Simulation summary

Compound	Symmetry	Theory	Result
ReCO₄N₃H₆	P1̄	r²SCAN+rVV10	electron mass (at 7° from a) 3.5 m_e; electron mass (at 17° from b) 27 m_e
Sr₃AuGa₃Ge₂	P6̄2m	DFT-r2SCAN	mean Bader charge (Sr) 1.33 e; mean Bader charge (Au) -1.22 e; mean Bader charge (Ga) -0.06 e; mean Bader charge (Ge) -1.29 e